At the DFT-r2SCAN level, the (100) facet of cubic aluminum nitride (space group Fm-3m, #225) shows a surface energy of 1.54 J/m2.
According to r2SCAN+rVV10, orthorhombic BeNiF6 (space group Pbca, #61) has a shear modulus G of 21 GPa and a tensile modulus of 53 GPa.
At the DFT-PBEsol level, tetragonal lithium indium oxide (space group I41/amd, #141) shows a shear modulus G of 57 GPa and a tensile modulus of 143 GPa.
According to DFT-r2SCAN, monoclinic Mg2BeGa4Al2Te12 (space group C2, #5) has a computed VBM–CBM gap of 1.80 eV.
According to r2SCAN+rVV10, the (021) facet of orthorhombic GdSc22AlTe12S24 (space group Pmm2, #25) has a surface energy of 0.50 J/m2.
According to DFT-PBEsol, orthorhombic Rh3In5SiTe (space group Fmm2, #42) has a shear modulus G of 50 GPa and a tensile modulus of 131 GPa.
At the r2SCAN+U, at the ground state's structure level, rhombohedral Cs2KYH6 (space group R-3m, #166) shows an estimated depth of the Ce³⁺ 5d level below the conduction band edge of 0.94 eV.
According to r2SCAN+U, orthorhombic Mg4V2O9 (space group Ibam, #72) has a mass density of 2.97 g/cm^3 and a decomposition energy ΔEd (compound minus competing phases) of 151 meV/atom.